r2SCAN meta-GGA gives substitutional Fe on the Sn site (Fe_Sn) (site 2 of 4) in HfSn4S2Se8 [P3m1] (1 of 12 replaced) a net spin moment of the cell of 2 μB and a largest spin moment on one atom of 2.354 μB.
r2SCAN meta-GGA predicts that substitutional W on the Nb site (W_Nb) in Nb2VPd9 [P4/mmm] (1 of 4 replaced) has a net spin moment of the cell of 7.434 μB and a largest spin moment on one atom of 2.349 μB.
DFT (PBEsol) predicts that a neutral I-on-Pt antisite in a sheet of AcPtI (24-atom cell) (remark: doubtful: the moment doesn't fit the electron count, so bands are partly filled on this k-mesh) has a net spin moment of the cell of 0.526 μB and a largest spin moment on one atom of 0.021 μB.
DFT-LDA gives substitutional Na on the Ba site (Na_Ba) (site 1 of 2) in KBa2TlI6 [R3] (1 of 8 replaced) (remark: doubtful: the moment doesn't fit the electron count, so bands are partly filled on this k-mesh) a net spin moment of the cell of 0.824 μB and a largest spin moment on one atom of 0.120 μB.
r2SCAN meta-GGA gives substitutional As on the Se site (As_Se) in Zn3SSe2 [I-4m2] (1 of 10 replaced) a net spin moment of the cell of 1 μB and a largest spin moment on one atom of 0.258 μB.
TM predicts that a neutral Al vacancy (V_Al) in ordered AlSb0.75P0.25 [P-43m] (supercell size: 32 atoms) (remark: doubtful: the moment doesn't fit the electron count, so bands are partly filled on this k-mesh) has a net spin moment of the cell of 0.630 μB and a largest spin moment on one atom of 0.059 μB.
r2SCAN+D3(BJ) predicts that substitutional S on the O site (S_O) in CaCu3Sn4O12 [Im-3] (1 of 24 replaced) has a net spin moment of the cell of 6 μB and a largest spin moment on one atom of 0.681 μB.
r2SCAN meta-GGA gives substitutional vanadium on the Ru site (site 2 of 3) in Ca2Ru3O8 [P1] (1 of 6 replaced) a net spin moment of the cell of 5 μB and a largest spin moment on one atom of 1.312 μB.
DFT (PBEsol) gives substitutional N on the S site (N_S) (4-fold site) in Sc2MnS4 [C2/m] (1 of 16 replaced) (remark: doubtful: the moment doesn't fit the electron count, so bands are partly filled on this k-mesh) a net spin moment of the cell of 0.574 μB and a largest spin moment on one atom of 3.940 μB.
LDA+U gives a neutral native vanadium interstitial in PbVAsO6 [P312] (supercell size: 27 atoms) a net spin moment of the cell of 5.001 μB and a largest spin moment on one atom of 1.845 μB.
vdW-DF2 predicts that substitutional Na on the Ca site (Na_Ca) in CaMnF6 [Fm-3m] (1 of 4 replaced) has a net spin moment of the cell of 11 μB and a largest spin moment on one atom of 2.635 μB.
DFT (PBEsol) gives a neutral Mg-on-Ti antisite (Mg_Ti) in inverse spinel magnesium orthotitanate [Imma] (supercell size: 28 atoms) a net spin moment of the cell of 1.999 μB and a largest spin moment on one atom of 0.272 μB.
DFT (PBEsol) gives a neutral Ge vacancy (V_Ge) (next to 4 Ge) in Ge2Si [P31m] (supercell size: 36 atoms) (remark: doubtful) a net spin moment of the cell of 0.246 μB and a largest spin moment on one atom of 0.024 μB.
HSE06 hybrid DFT predicts that substitutional F on the O site (F_O) in Al2CO (aluminum monoxycarbide) [I-42d] (1 of 8 replaced) (remark: doubtful) has a net spin moment of the cell of 0.000 μB and a largest spin moment on one atom of 0.000 μB.
DFT (PBEsol) gives substitutional Zn on the Ga site (Zn_Ga) in GaSi3C3N [Pm] (1 of 4 replaced) (remark: doubtful) a net spin moment of the cell of 0.429 μB and a largest spin moment on one atom of 0.079 μB.
TM predicts that a neutral P vacancy (site 2 of 4) in InAl4P4As [Imm2] (30-atom cell) has a net spin moment of the cell of 1.001 μB and a largest spin moment on one atom of 0.039 μB.
r2SCAN meta-GGA gives Sb substituting for Cu in NaTl3Cu4Te2O12 [C2/m] (1 in 8) (remark: not the ground state) a net spin moment of the cell of 6 μB and a largest spin moment on one atom of 0.619 μB.
r2SCAN+D3(BJ)-ATM gives a neutral Zn vacancy (V_Zn) (site 4 of 8) in ordered ZnSe0.5Te0.5 [P3m1] (supercell size: 48 atoms) (remark: doubtful: the moment doesn't fit the electron count, so bands are partly filled on this k-mesh) a net spin moment of the cell of 1.066 μB and a largest spin moment on one atom of 0.128 μB.
r2SCAN meta-GGA predicts that substitutional Fe on the Pt site (Fe_Pt) in Li2PtH6 (lithium hexahydridoplatinate(IV)) [Fm-3m] (1 of 8 replaced) has a net spin moment of the cell of 2 μB and a largest spin moment on one atom of 1.780 μB.
r2SCAN meta-GGA gives a neutral F vacancy (V_F) in KMnF2Cl2 [C2/m] (supercell size: 24 atoms) (remark: not the ground state) a net spin moment of the cell of 17 μB and a largest spin moment on one atom of 4.109 μB.
rVV10 gives substitutional vanadium on the Nb site in 1T-niobium disulphide [P-3m1] (1 of 9 replaced) (remark: doubtful) a net spin moment of the cell of 1.815 μB.
mBEEF predicts that substitutional Ir on the vanadium site (Ir_V) in ScVO4 (scandium vanadate) [C2/c] (1 of 4 replaced) has a net spin moment of the cell of 1.999 μB and a largest spin moment on one atom of 1.083 μB.
r2SCAN+rVV10 gives substitutional Fe on the Zn site (Fe_Zn) (site 2 of 3) in HgZn3Se2Te2 [R3m] (1 of 12 replaced) (remark: doubtful: the run may have ended in a false, metastable or unconverged electronic or spin state) a net spin moment of the cell of 3.993 μB.
DFT (PBEsol) gives substitutional Co on the Nb site (Co_Nb) in lithium niobite (LiNbO2) (12.5% Co doping) (remark: doubtful: the moment doesn't fit the electron count, so bands are partly filled on this k-mesh) a net spin moment of the cell of 3.625 μB and a largest spin moment on one atom of 2.268 μB.
DFT (PBEsol) predicts that N substituting for O (site 4 of 4) in YScTa2O8 [C2] (1 in 16) has a net spin moment of the cell of 1 μB and a largest spin moment on one atom of 0.466 μB.
r2SCAN+rVV10 gives substitutional vanadium on the Ti site in SnTiO3 [P-1] (1 of 6 replaced) a net spin moment of the cell of 1 μB and a largest spin moment on one atom of 0.806 μB.
r2SCAN+D3(BJ) predicts that Cu substituting for Zn in ScAg2ZnF7 [Imm2] (1 in 4) has a net spin moment of the cell of 1 μB and a largest spin moment on one atom of 0.796 μB.
DFT (PBEsol) gives substitutional Sb on the Sn site (Sb_Sn) (site 1 of 2) in CsRbMgSn [Amm2] (1 of 8 replaced) (remark: doubtful) a net spin moment of the cell of 0.259 μB and a largest spin moment on one atom of 0.015 μB.
MS0 predicts that substitutional W on the Zn site (W_Zn) in kesterite-type CZGS (1 of 4 replaced) has a net spin moment of the cell of 0.000 μB and a largest spin moment on one atom of 0.000 μB.
TPSS gives substitutional Cr on the Sn site (Cr_Sn) in cubic barium tin oxide (1 of 8 replaced) a net spin moment of the cell of 2 μB and a largest spin moment on one atom of 1.985 μB.
MS-B86bl predicts that Mg5CrSi6O18 [Ima2] (two solute atoms far from each other) has a net spin moment of the cell of 8 μB and a largest spin moment on one atom of 3.697 μB.
r2SCAN+rVV10 predicts that a neutral Cs vacancy (V_Cs) in Cs2PdTeO6 [P-3m1] (supercell size: 30 atoms) has a net spin moment of the cell of 1 μB and a largest spin moment on one atom of 0.073 μB.